Simulation summary

Formula; Case; Functional; Remark; Energy relative to C on the surface [eV]
C at a subsurface interstitial site of the Ni-terminated δ-phase Ni₂Si(100) surface; axis convention b < a < c, θ(C) = 1.9 nm⁻², preferred site between 2.15 and 4.3 Å deep; rev-vdW-DF2; this method missed its lab check on pure metals; 1.19